Calculated properties

Task: estimate the r2SCAN+rVV10 result for a surface Mo atom (bonded to 10 Mo, and to 2 C of the adsorbate; level with the adsorbate-free surface's top heavy atom; one of 2 alike) beside the adsorbed product of the step W(CO)5* → W(CO)4* + CO* (earlier: W(CO)6 dissociates at its bond to CO) on uncovered (110) face of molybdenum (areal coverage of 0.89 per square nanometer) (remark: the product may have lower forms).
Answer: shortest bond length Mo-Mo 2.63 Å, longest bond length Mo-Mo 3.27 Å, shortest bond length Mo-C (to the adsorbate) 2.13 Å and longest bond length Mo-C (to the adsorbate) 2.20 Å

Q: What does r2SCAN-D4//ωB97X-D3(BJ) give for the gas-phase dissociation SnMe3Br → SnMe2Br + CH3 (remark: not checked against measurements)?
A: The bond dissociation energy at 0 K is 2.62 eV.

Q: What does r2SCAN on HSE06 geometries give for the complex formed by a silicon vacancy defect and a carbon-on-silicon antisite defect (VSi–CSi) in 4H-SiC (P6₃mc) (4H polytype, charge -1, spin 3/2, on the hexagonal site of Si and the quasi-cubic site of Si, about Cs symmetry, nucleus: C with 3 Si at 1.83 Å, 3.63 Å from the atom with the most spin)?
A: The net spin on the atom (in its Voronoi cell) is 0.537 electrons.

Q: What does ωB97M-V//ωB97X-D3(BJ) give for the gas-phase ion-pair formation e⁻ + MeCH=NH → CH3CHN⁺ (rearranged) + H⁻ + e⁻ (parent molecule: ethanimine) (remark: not checked against measurements)?
A: The thermochemical threshold energy at 0 K is 9.44 eV.